First-principles data

Calculations on CsK$_2$RhO$_2$ (I4/mmm, No. 139) with PBEsol+SOC yield a magnetization M of 0.33 μB per atom.
With vdW-DF2, we obtain for InBNP (C2/m) a formation energy of -0.19 eV per atom.
Calculations on RuGa$_2$ (Fddd, No. 70) (on the lattice of FeGa2) with PBEsol+DMFT yield a largest persistent d-electron local moment in the paramagnet of 0.000 μ_B and a max. d-shell μ$_{inst}$ of 1.428 μ_B.
With r²SCAN, we obtain for Ru$_3$CuGa$_4$ (R$\bar{3}$m, No. 166) (at 4 GPa) a mean density of states in a window of roughly ±0.2 eV centred on E$_F$ of 0.246 states/eV per atom.
Calculations on Ta$_3$VC$_4$ (Pm$\bar{3}$m, No. 221) (-0.8% uniaxial strain along [001]) with r²SCAN yield an atomic volume of 10.7 Å^3/atom.
Calculations on Ni2In-type MnFeGe (P63/mmc) with r²SCAN yield a mean density of states in a window of roughly ±0.2 eV centred on E$_F$ of 0.916 states/eV per atom, a spin polarisation in the vicinity of the Fermi level of -62.85 % and a largest local spin magnetic moment μ$_{spin}$ of 3.567 μ_B.
Calculations on monoclinic C12H8AuN5O3 (C2) with r2SCAN+rVV10 yield a conduction-band effective mass of 5.31 m_e.
Measurements on Ar (fcc, Fm-3m) find a band gap of 14.2 eV. Calculations on hcp Ar (P6$_3$/mmc, No. 194) with rVV10 yield a calculated smallest direct gap of 8.315 eV.
With PBEsol, we obtain for BaAuGa (Pnma, No. 62) a mean density of states in a window of roughly ±0.4 eV centred on E$_F$ of 0.555 states/eV per atom.
Calculations on TiSHCl (R3m, No. 160) (+1.6% biaxial strain in the (0001) plane) with rVV10 yield a conduction-band effective mass of 2.04 m_e.
Calculations on PbBeZn$_2$Se$_4$ (P3m1, No. 156) with PBEsol yield an atomic volume of 23.9 Å^3/atom.
Calculations on Mn$_2$AlGaN (P4/mmm, No. 123) (on the lattice of Mn2RuGaN) with HSE06 yield a calculated band gap of 0.00 eV.
With rSCAN, we obtain for Mg$_2$YAsO$_6$ (R3, No. 146) a calculated band gap of 4.45 eV.
Calculations on Sr$_3$HfFeRuO$_9$ (P3m1, No. 156) with mBEEF yield a magnetization M of 0.27 μB per atom.
With r²SCAN, we obtain for Mn2Pd3Ag4Au2 (C2/m) (spins ferromagnetic) a calculated band gap of 0.00 eV.
With r²SCAN, we obtain for HfPdAg (I4mm, No. 107) a mean density of states in a window of roughly ±0.2 eV centred on E$_F$ of 0.337 states/eV per atom, a ⟨v$_F$⟩ of 5.741 10⁵ m/s, a VRH shear modulus G of 58.19 GPa, an aggregate Young's modulus Y (VRH) of 155.1 GPa, an elastic stiffness constant C$_{11}$ of 198.8 GPa and an elastic stiffness constant C$_{12}$ of 157.0 GPa.